Calculated properties

a shorted capacitor of wurtzite GaN (0001) between N-ended VN(111) electrodes, 8 cation planes thick, rock-salt VN strained to fit the film, abrupt single-domain model by LDA on r²SCAN+rVV10 geometries (remark: the same calculation in HSE06 missed its lab check; an electrode reconstructed; sensitive to spin; in GaN, electron barriers came out too high and hole barriers too low) → conduction-band offset from the electrode Fermi level (P away from the interface) 0.72 eV, n-type SBH (polarization into the interface) 0.95 eV, hole Schottky barrier height with polarization pointing away from the interface 1.26 eV, hole barrier height for polarization directed toward the interface 1.02 eV
polar orthorhombic Hf0.5Zr0.5O2(111) thin film (space group Pca2_1) with rhodium (111) top and bottom electrodes shorted together, 6 cation planes thick, ordered alloy, fcc Rh strained to fit the film, abrupt single-domain model, polarization counted from cubic fluorite, with 1/2 O added and 1/2 H added for each outermost cation at its top interface, polarized away from the top interface by RPBE on r²SCAN+rVV10 geometries (remark: the same calculation in HSE06 missed its lab check) → conduction-band offset from the electrode Fermi level (P away from the interface) 2.05 eV, n-type SBH (polarization into the interface) 1.99 eV, hole Schottky barrier height with polarization pointing away from the interface 2.10 eV, hole barrier height for polarization directed toward the interface 2.16 eV
wurtzite Al0.67Sc0.33N(0001) film sandwiched between two Mo(110) electrodes under short-circuit boundary conditions, 8 cation planes thick, ordered alloy with zigzag chains of the rarer cation, bcc Mo strained to fit the film, single domain, with 1/3 O added for each outermost cation at its top interface, polarized toward the top interface by RPBE on r²SCAN+rVV10 geometries (remark: the same calculation in HSE06 missed its lab check; an interface reacted) → conduction-band offset from the electrode Fermi level (P away from the interface) 0.84 eV, n-type SBH (polarization into the interface) 1.10 eV, hole Schottky barrier height with polarization pointing away from the interface 2.13 eV, hole barrier height for polarization directed toward the interface 1.87 eV
polar Pca2_1 Hf0.5Zr0.5O2(001) slab between the Ti faces of two TiN(111) electrodes shorted together, 8 cation planes thick, ordered alloy, rock-salt TiN strained to fit the film, abrupt single-domain model, polarization counted from cubic fluorite, with Zr in place of all the outermost cations at its top interface, polarized away from the top interface by TASK on r²SCAN+rVV10 geometries (remark: the same calculation in HSE06 missed its lab check; the film became distorted at an interface) → conduction-band offset from the electrode Fermi level (P away from the interface) 1.18 eV, n-type SBH (polarization into the interface) 0.51 eV, hole Schottky barrier height with polarization pointing away from the interface 4.13 eV, hole barrier height for polarization directed toward the interface 4.80 eV
wurtzite AlN(0001) film sandwiched between two Pt(111) electrodes under short-circuit boundary conditions, 8 cation planes thick, fcc Pt strained to fit the film, abrupt single-domain model, with 1/3 N removed for each outermost cation at its top interface, polarized toward the top interface by PBEsol with a finer k-mesh on r²SCAN+rVV10 geometries (remark: the same calculation in HSE06 missed its lab check; an electrode reconstructed) → conduction-band offset from the electrode Fermi level (P away from the interface) 2.92 eV, n-type SBH (polarization into the interface) 1.10 eV, hole Schottky barrier height with polarization pointing away from the interface 1.24 eV, hole barrier height for polarization directed toward the interface 3.06 eV
polar orthorhombic Hf0.5Zr0.5O2(111) thin film (space group Pca2_1) with iridium (111) top and bottom electrodes shorted together, 6 cation planes thick, ordered alloy, fcc Ir strained to fit the film, abrupt single-domain model, polarization counted from cubic fluorite, with 1/2 F added for each outermost cation at its top interface, polarized toward the top interface by LDA on r²SCAN+rVV10 geometries (remark: the same calculation in HSE06 missed its lab check) → conduction-band offset from the electrode Fermi level (P away from the interface) 1.84 eV, n-type SBH (polarization into the interface) 2.08 eV, hole Schottky barrier height with polarization pointing away from the interface 2.18 eV, hole barrier height for polarization directed toward the interface 1.95 eV
a shorted capacitor of polar (Pca21) HfO2 (001) between Ti-ended TiN(111) electrodes, 8 cation planes thick, rock-salt TiN strained to fit the film, abrupt single-domain model, polarization counted from cubic fluorite, with 1/2 O removed for each outermost cation at its top interface, polarized toward the top interface by spin-polarized r²SCAN+rVV10 on geometries relaxed without spin (remark: the same calculation in HSE06 missed its lab check; electrons in the film probably pin an interface's barrier) → conduction-band offset from the electrode Fermi level (P away from the interface) 0.99 eV, n-type SBH (polarization into the interface) 0.33 eV, hole Schottky barrier height with polarization pointing away from the interface 3.94 eV, hole barrier height for polarization directed toward the interface 4.60 eV
hexagonal wurtzite Al0.86B0.14N(0001) slab between the Si-terminated (111) surfaces of two NiSi2 electrodes shorted together, 8 cation planes thick, ordered alloy (minority cations in zigzag chains), epitaxially strained fluorite-structure NiSi2, ideally abrupt interfaces, single polar domain by PBEsol on r²SCAN+rVV10 geometries (remark: the same calculation in HSE06 missed its lab check; the electrode is strained by up to 5.8%; an electrode reconstructed) → conduction-band offset from the electrode Fermi level (P away from the interface) 1.75 eV, n-type SBH (polarization into the interface) 2.37 eV, hole Schottky barrier height with polarization pointing away from the interface 2.75 eV, hole barrier height for polarization directed toward the interface 2.14 eV
short-circuited Ru(0001)/Hf0.5Zr0.5O2(111)/Ru(0001) capacitor with a polar Pca2_1 film, 6 cation planes thick, ordered alloy, hcp Ru strained to fit the film, abrupt single-domain model, polarization counted from cubic fluorite, with Zr in place of all the outermost cations at its top interface, polarized away from the top interface by TASK on r²SCAN+rVV10 geometries (remark: the same calculation in HSE06 missed its lab check) → conduction-band offset from the electrode Fermi level (P away from the interface) 2.18 eV, n-type SBH (polarization into the interface) 2.40 eV, hole Schottky barrier height with polarization pointing away from the interface 3.14 eV, hole barrier height for polarization directed toward the interface 2.92 eV
wurtzite Zn0.67Mg0.33O(0001) film sandwiched between two Mo(110) electrodes under short-circuit boundary conditions, 8-cation-plane film, ordering with zigzag chains of the rarer cation, bcc Mo electrodes strained to the film lattice, single-domain polarization by PBEsol on r²SCAN+rVV10 geometries (remark: the same calculation in HSE06 missed its lab check; the electrode is strained by up to 5.3%; an interface reacted; carriers spilled into the film in r2SCAN+rVV10, so barriers and fields reflect a pinned band edge, not the interface) → conduction-band offset from the electrode Fermi level (P away from the interface) -0.69 eV, n-type SBH (polarization into the interface) -0.17 eV, hole Schottky barrier height with polarization pointing away from the interface 2.30 eV, hole barrier height for polarization directed toward the interface 1.78 eV
short-circuited RuAl(110)/Hf0.5Zr0.5O2(001)/RuAl(110) capacitor with a ferroelectric Pca2_1 film, N = 8 cation planes, ordered alloy, CsCl-type RuAl electrodes strained to the film, abrupt, single domain, P zero in cubic fluorite, 1/2 extra F per outermost cation at the top interface, P pointing toward the bottom interface by HSE06 band edges on the r²SCAN+rVV10 line-up (remark: this method missed its lab check) → conduction-band offset from the electrode Fermi level (P away from the interface) 1.95 eV, n-type SBH (polarization into the interface) 2.14 eV, hole Schottky barrier height with polarization pointing away from the interface 3.82 eV, hole barrier height for polarization directed toward the interface 3.63 eV
metal-ferroelectric-metal stack of (001)-oriented P4mm KNbO3 and Ir(001) electrodes at zero bias, film of 16 cation layers, bottom termination NbO2, top termination KO, face-centred cubic Ir electrodes matched to the film lattice, ideal abrupt interfaces, single-domain, P directed away from the bottom interface by LDA on r²SCAN+rVV10 geometries (remark: the same calculation in HSE06 missed its lab check; sensitive to the k-mesh; a band edge is near the Fermi level in r2SCAN+rVV10, so carriers may spill into the film) → conduction-band offset from the electrode Fermi level (P away from the interface) 0.12 eV, n-type SBH (polarization into the interface) -0.11 eV, hole Schottky barrier height with polarization pointing away from the interface 1.41 eV, hole barrier height for polarization directed toward the interface 1.64 eV
hexagonal wurtzite Ga0.67Sc0.33N(0001) slab between the C-terminated (111) surfaces of two TaC electrodes shorted together, 8 cation layers thick, ordered alloy with minority cations in zigzag chains, rock-salt TaC strained to match the film, abrupt interfaces, single domain by PBEsol with a finer k-mesh on r²SCAN+rVV10 geometries (remark: the same calculation in HSE06 missed its lab check) → conduction-band offset from the electrode Fermi level (P away from the interface) 1.58 eV, n-type SBH (polarization into the interface) 1.88 eV, hole Schottky barrier height with polarization pointing away from the interface 1.48 eV, hole barrier height for polarization directed toward the interface 1.19 eV
metal-ferroelectric-metal stack of (001)-oriented P4mm KNbO3 and Pt(001) electrodes at zero bias, film of 16 cation layers, bottom termination NbO2, top termination KO, face-centred cubic Pt electrodes matched to the film lattice, ideal abrupt interfaces, single-domain, P directed away from the bottom interface by RPBE on r²SCAN+rVV10 geometries (remark: the same calculation in HSE06 missed its lab check; a band edge is near the Fermi level in r2SCAN+rVV10, so carriers may spill into the film) → conduction-band offset from the electrode Fermi level (P away from the interface) -0.02 eV, n-type SBH (polarization into the interface) -0.05 eV, hole Schottky barrier height with polarization pointing away from the interface 1.67 eV, hole barrier height for polarization directed toward the interface 1.70 eV
shorted capacitor of wurtzite Al0.67Sc0.33N (0001) on Pt(111) and under Zr-ended ZrN(111), 8 cation planes thick, ordered alloy with zigzag chains of the rarer cation, fcc Pt and rock-salt ZrN strained to fit the film, abrupt single-domain model, polarized toward the top interface by PBEsol on r²SCAN+rVV10 geometries (remark: the same calculation in HSE06 missed its lab check; a band edge may be pinned at the Fermi level) → conduction-band offset from the electrode Fermi level (P away from the interface) 1.38 eV, n-type SBH (polarization into the interface) 0.23 eV, hole Schottky barrier height with polarization pointing away from the interface 1.14 eV, hole barrier height for polarization directed toward the interface 2.29 eV
PbZr0.5Ti0.5O3(001) thin-film capacitor (polar tetragonal P4mm phase) with Ir-terminated IrAl(001) electrodes at zero bias (short circuit), 17 cation planes thick, ending in PbO, ordered alloy, CsCl-type IrAl strained to fit the film, abrupt single-domain model by TASK on r²SCAN+rVV10 geometries (remark: the same calculation in HSE06 missed its lab check; the electrode is strained by up to 5.7%) → conduction-band offset from the electrode Fermi level (P away from the interface) 1.35 eV, n-type SBH (polarization into the interface) 1.52 eV, hole Schottky barrier height with polarization pointing away from the interface 2.06 eV, hole barrier height for polarization directed toward the interface 1.88 eV